Calculated properties

gaseous RuCpEt(CO), name: carbonyl(cyclopentadienyl)(ethyl)ruthenium by ωB97M-V//ωB97X-D3(BJ) => ruthenium 4d content of the orbital containing the added electron in the rearranged negative ion 60 %, carbon 2p content of the orbital containing the added electron in the rearranged negative ion 30 %, rms radius of the added electron's orbital after rearrangement of the anion 1.8 Å